- Mg2Sc6O [Fm-3m], -4.5% biaxial strain in the (110) plane, other dimensions held: PET-OMat-S (machine-learned potential) energy relative to the unstrained cell 43.20 meV/atom, mean in-plane stress, positive in tension -8.031 GPa